First-principles data

[DFT-PBEsol] MgCd3Zn3Se7 (No. 160): lowest optical phonon at the zone centre (negative if imaginary) = 20.88 cm⁻¹, mean lattice thermal conductivity at 300 K = 4.711 W/(m K), lattice thermal conductivity across the c axis at 300 K = 5.170 W/(m K), lattice thermal conductivity along the c axis at 300 K = 3.795 W/(m K), mean lattice thermal conductivity at 300 K with a single isotope of each element = 4.828 W/(m K)
[DFT-PBEsol] W2Nb2CN3 (No. 38): resistivity at 300 K = 15.6 μΩ cm
[DFT-PBEsol] MgAu3B (No. 221) (remark: without LO-TO splitting): highest zone-center phonon frequency = 473 cm⁻¹
[GFN1-xTB (tight binding)] CuAu-ordered InGaP2 (P-4m2), -0.5% uniaxial strain along [001]: volume = 24.0 Å³ per atom